Q: What does RPBE//rev-vdW-DF2 give for the surface reaction HCOOH* → HCOO* + H* on the (110) face of molybdenum with 1.1 preadsorbed C6H5CH3 per nm² (1.75 nm² cell) (remark: not checked against measurements)?
A: The reaction energy for separately adsorbed reactants and products is -1.14 eV.

Q: What does optB88-vdW//rev-vdW-DF2 give for the surface reaction SiI₃OCH(CH₃)₂_ads → SiI₂OCH(CH₃)₂_ads + I_ads on C54-type TiSi₂(131) terminated by both Si and Ti atoms (axis convention a < b < c) (remark: not checked against measurements; an adsorbate has partly split)?
A: The reaction energy for separately adsorbed reactants and products is -1.28 eV.

Q: What does r2SCAN+rVV10//rev-vdW-DF2 give for bond scission SiH₃CH₃* → SiH₂CH₃* + H* on Ru/Si-terminated CsCl-structure RuSi(110) bearing 2.1 coadsorbed trimethylenemethane per nm² (0.97 nm² cell, tmm: trimethylenemethane) (remark: not checked against measurements; it may split as it lands)?
A: The reaction energy for separately adsorbed reactants and products is -0.16 eV.

Task: estimate the r2SCAN+rVV10//rev-vdW-DF2 result for H transfer from adsorbed Ni(CH₂CHCH₂)₂ to the Ni/Si-terminated NiSi(010) surface (unit cell with b < a < c) to give Ni(CH₂CHCH₂)(CH₂CHCH)* and H* (remark: this method puts whole depositions too far uphill).
Answer: reaction energy for separately adsorbed reactants and products -0.04 eV

Task: estimate the optB88-vdW//rev-vdW-DF2 result for the step H₂O* → OH* + H* on COD-precovered Ru(0001) (1.3 COD/nm²) (1.59 nm² cell, cod: 1,5-cyclooctadiene) (remark: not checked against measurements).
Answer: reaction energy for separately adsorbed reactants and products -0.48 eV

Q: What does ωB97M-V//r2SCAN+rVV10 give for the ligand transfer F* + SiBr4 → Br* + SiFBr3, which hands Br to a top Zr atom (originally bonded to 5 F and 3 O) on fluorinated monoclinic ZrO2(-111), with 18.0 F per nm² (1.33 nm² cell) (remark: not checked against measurements; the product has a lower form; the starting site has a lower form; the surface is metastable, as it has a lower form)?
A: The reaction energy from the separated reactants to the separated products is 0.63 eV and the desorption energy (E_des) of the gas-phase product is 0.90 eV.

Task: estimate the RPBE//rev-vdW-DF2 result for CH₃CHOH(a) → CH₃COH(a) + H(a) on the Pt(111) facet (remark: not checked against measurements).
Answer: reaction energy for separately adsorbed reactants and products -0.32 eV

Task: estimate the optB88-vdW//rev-vdW-DF2 result for the reaction Ir(cyclo[CH2CH2CHCHCH2CHCHCH])(Cp)* → Ir(Cp)* + cyclo[CH2CH2CHCHCH2CHCHCH]* on Ir(100) (remark: this method puts whole depositions too far uphill; an adsorbate's ring lies on the surface, and has nearly left its metal).
Answer: reaction energy for separately adsorbed reactants and products -0.84 eV

Q: What does rev-vdW-DF2//r2SCAN+rVV10 give for the etch step (*N)2(*NH)ZrF + HCl(g) → (*N)2ZrClF···*NH2 (HCl adding across the Zr-N back bond (to *NH); Zr in place of the reacting Si atom; the site also has a dative bond to *NH) on β-Si3N4(0001) with 6.0 NH2 and 6.0 NH per nm² (1.50 nm² cell) (remark: not checked against measurements)?
A: The energy of the product state with respect to the non-interacting reactants is -1.39 eV.

Task: estimate the RPBE//rev-vdW-DF2 result for the reaction CCHCHCHCC* + O* → CCCHCHCC* + OH* on Rh(100) (remark: not checked against measurements).
Answer: reaction energy for separately adsorbed reactants and products -0.03 eV

Q: What does RPBE//rev-vdW-DF2 give for SiHCl₃* → SiHCl₂* + Cl* on Si-terminated Mo₃Si(110) with 8.9 Cl nm⁻² preadsorbed (1.35 nm² cell) (remark: not checked against measurements; the layer rearranges into a higher form than its reference, and a lower one may exist)?
A: The reaction energy for separately adsorbed reactants and products is 3.94 eV.

Task: estimate the rev-vdW-DF2 result for the cyclo[CH₂CH₂CH₂CHCH]* → cyclo[CH₂CH₂CHCHCH]* + H* step on ZrSi₂(021) (Si termination, axes c < a < b) (remark: not checked against measurements).
Answer: reaction energy for separately adsorbed reactants and products 0.05 eV

Q: What does RPBE//r2SCAN+rVV10 give for the etch step (*Si)SiI3 + I(g) → *Si• + SiI4(g) (I• breaking the last Si-Si back bond; once the site has reacted with 2 HI) on Si(111) with a full layer of H, one on each top Si atom (1.15 nm² cell) (remark: not checked against measurements; other bonds change too; without the halogen atom's spin-orbit coupling)?
A: The reaction energy from the separated reactants to the separated products is -2.53 eV.

Q: What does HSE06-D3(BJ)//r2SCAN+rVV10 give for the ligand transfer F* + SiBr4 → Br* + SiFBr3, which hands Br to a top Zr atom (originally bonded to 6 F) on ZrF₄ (β polymorph), (100) surface (1.54 nm² cell) (remark: not checked against measurements; the product has a lower form)?
A: The reaction energy from the separated reactants to the separated products is 0.08 eV and the desorption energy (E_des) of the gas-phase product is 0.77 eV.

Task: estimate the optB88-vdW//rev-vdW-DF2 result for the reaction HfCpCl3* + Si* → HfCpCl2* + SiCl* on Si-terminated HfSi(210) (axes b < c < a) (remark: this method puts whole depositions too far uphill).
Answer: reaction energy for separately adsorbed reactants and products 0.11 eV

Task: estimate the HSE06-D3(BJ)//r2SCAN+rVV10 result for the ligand transfer F* + Ga(CH3)3 → CH3* + GaF(CH3)2, which hands CH3 to a top Mg atom (originally bonded to 5 F) on MgF2(110) (1.58 nm² cell) (remark: not checked against measurements; the ligand ends on another atom).
Answer: reaction energy from the separated reactants to the separated products 1.61 eV

Task: estimate the optB88-vdW//rev-vdW-DF2 result for the reaction Hf(HN(CH3)2)(N(CH3)2)3N* → Hf(N(CH3)2)3N* + HN(CH3)2* on Hf/N-terminated HfN(100) (remark: this method puts whole depositions too far uphill).
Answer: reaction energy for separately adsorbed reactants and products -0.34 eV

Task: estimate the HSE06-D3(BJ)//r2SCAN+rVV10 with a ωB97M-V cluster correction result for the etch step (*O)SiF3 + HF(g) + NH3(g) → *OH + NH3(g) + SiF4(g) (HF breaking the last Si-O back bond, with NH3 as the proton's relay) on low-cristobalite SiO₂(101) carrying 4.9 single silanol (≡Si–OH) sites per nm² (1.63 nm² cell) (remark: not checked against measurements).
Answer: reaction energy from separated reactants to separated products 0.10 eV, E(adsorbed products) − E(separated reactants) -0.99 eV and E(both gaseous products desorbed) − E(both adsorbed) 1.09 eV

Q: What does HSE06-D3(BJ)//r2SCAN+rVV10 give for the reaction O-H* + SiH3(NiPr2) → O-SiH3* + HNiPr2 (first ligand exchange) on hydroxylated m-HfO₂ ((-111)) with surface densities of 2.3 terminal OH, 2.3 bridging OH and 2.3 H₂O per nm² (1.31 nm² cell) (remark: not checked against measurements; the by-product is still bonded)?
A: The reaction energy to the adsorbed product state, referenced to the separated reactants, before desorption is -1.49 eV and the E_des of the gaseous product is 1.05 eV.

Task: estimate the r2SCAN+rVV10//rev-vdW-DF2 result for O₂* ⟶ 2 O* on NiAl(100) with Al termination (remark: not checked against measurements).
Answer: reaction energy for separately adsorbed reactants and products -4.73 eV

Task: estimate the rev-vdW-DF2 result for the elementary step SiH₄* → SiH₃* + H* on the Si termination of tetragonal MoSi₂(112) at 6.5 nm⁻² I precoverage (1.24 nm² cell) (remark: not checked against measurements; the surface itself rearranges; the layer rearranges into a lower form than its reference; the layer has a lower arrangement that the search missed).
Answer: reaction energy for separately adsorbed reactants and products 0.29 eV

Q: What does r2SCAN+rVV10 give for the ligand transfer Cl* + Ga(CH3)3 → CH3* + GaCl(CH3)2, which hands CH3 to a top Cu atom (originally bonded to 3 Cl) on (110) CuCl surface (1.60 nm² cell) (remark: not checked against measurements; other bonds change too; the product has a lower form; the whole slab distorted, so it may not be the real surface)?
A: The reaction energy from the separated reactants to the separated products is 0.81 eV and the desorption energy (E_des) of the gas-phase product is 1.31 eV.

Q: What does rev-vdW-DF2 give for cyclo[C(CH₂CH₃)(SiI)CHCHCHCH](ad) → C2H5C5H4(ad) + SiI(ad) on CoSi₂(110) (Co/Si termination) (remark: not checked against measurements)?
A: The reaction energy for separately adsorbed reactants and products is -0.34 eV.

Q: What does rev-vdW-DF2//r2SCAN+rVV10 give for the reaction O-H* + Ti(NEtMe)4 → O-Ti(NEtMe)3* + HNEtMe (first ligand exchange) on hydroxylated anatase TiO₂(001) surface with a terminal OH density of 4.7 nm⁻² (1.28 nm² cell) (remark: not checked against measurements)?
A: The reaction energy from separated reactants to separated products is -1.50 eV, the energy of the separated products relative to the separated reactants, at the best site found is -1.62 eV, the reaction energy to the adsorbed product state, referenced to the separated reactants, before desorption is -1.58 eV and the E_des of the gaseous product is 0.09 eV.

Q: What does r2SCAN+rVV10 give for the reaction AlMe* → Al* + Me* (further dissociation; following AlMe3 → AlMe2* + Me* and then AlMe2* → AlMe* + Me*; the grafted Al is bonded to three Co of the surface) on adsorbate-free Co(0001) (0.84 nm² cell) (remark: not checked against measurements)?
A: The reaction energy (ΔE_rxn) is 0.83 eV.

Task: estimate the optB88-vdW//rev-vdW-DF2 result for the dissociation of adsorbed Al(CH₃CH(CH₂)CH₃)2Cl into adsorbed Al(CH₃CH(CH₂)CH₃)2 and adsorbed Cl on Al-terminated D0₂₃-ZrAl₃(110) (remark: this method puts whole depositions too far uphill).
Answer: reaction energy for separately adsorbed reactants and products -0.09 eV

Q: What does RPBE//rev-vdW-DF2 give for the reaction AlH(CH3)2* → Al(CH3)2* + H* on Al-terminated θ-CuAl2(001) precovered with 2.2 hfac per nm² (1.83 nm² cell, hfac: hexafluoroacetylacetonate) (remark: this method puts whole depositions too far uphill; the layer rearranges into a lower form than its reference; the layer has a lower arrangement that the search missed; the search may have missed a lower arrangement of the layer)?
A: The reaction energy for separately adsorbed reactants and products is 0.37 eV.

Task: estimate the r2SCAN on r2SCAN+rVV10 geometries result for the reaction Al-O + HCl → Al-Cl + H-O of one molecule with one Al-O bond in a-HfAl₂O₅ (at one 1.99 Å bond picked for a low transition state, with the attacked Al bonded to 5 O, and the leaving O to 2 Al and 1 Hf at angles of 86° and 130° to the bond) (remark: the same calculation in r2SCAN+rVV10 missed its lab check on reaction energies; a learned potential made the glass; other bonds change too; the search is unsure in glasses with a metal; the molecule falls apart with no barrier).
Answer: E(product) − E(empty glass) − E(free molecule) 0.05 eV

Task: estimate the rev-vdW-DF2//r2SCAN+rVV10 result for the etch step (*Ge)(*GeH)2GeH + Br(g) → (*Ge)(*GeH)2Ge• + HBr(g) (Br• taking H) on (110)-oriented germanium in which every top surface atom carries one H atom (1.36 nm² cell) (remark: not checked against measurements; other bonds change too; without the halogen atom's spin-orbit coupling).
Answer: reaction energy from separated reactants to separated products -0.94 eV and E(adsorbed products) − E(separated reactants) -1.24 eV

Task: estimate the rev-vdW-DF2 on r2SCAN+rVV10 geometries result for the reaction Ti-O + HF → Ti-F + H-O of one molecule with one Ti-O bond in a-SrTiO₃ (at one 1.8 Å bond picked as typical, with the attacked Ti bonded to 4 O, and the leaving O to 1 Ti and 3 Sr at angles of 109°, 114° and 124° to the bond) (remark: the same calculation in r2SCAN+rVV10 missed its lab check on reaction energies; a learned potential made the glass; other bonds change too; the search is unsure in glasses with a metal; the molecule falls apart with no barrier; the attacked bond doesn't fully break).
Answer: E(product) − E(empty glass) − E(free molecule) -0.64 eV

Task: estimate the optB88-vdW//rev-vdW-DF2 result for the reaction SiH₃CH₃* → CH₃* + SiH₃* on Si-terminated NbSi₂(10-12) precovered with 7.8 CH₃O per nm² (1.53 nm² cell) (remark: not checked against measurements; the surface itself rearranges; an adsorbed state may be short-lived; the layer rearranges into a higher form than its reference, and a lower one may exist).
Answer: reaction energy for separately adsorbed reactants and products 0.98 eV

Q: What does r2SCAN+rVV10//rev-vdW-DF2 give for the breakup of surface-bound Ta(CH₃O)₄N into surface-bound Ta(CH₃O)₄ and N fragments on (10-11)-oriented, N-terminated epsilon-phase TaN (remark: this method puts whole depositions too far uphill)?
A: The reaction energy for separately adsorbed reactants and products is -0.11 eV.